PBEsol+DMFT run on D03 triiron silicide, Ir dopant on a Si site, 1 in 8 finished: largest lasting moment of a d shell in the paramagnet = 2.307 μB, largest instantaneous moment of a d shell = 2.596 μB
HISS run on trigonal ordered Zr0.5Ti0.5N (space group P-3m1), neutral antisite Ti on the Zr sublattice (site 2 of 2), 48-atom cell finished: density of states within about 0.4 eV of the Fermi level = 0.301 states/eV per atom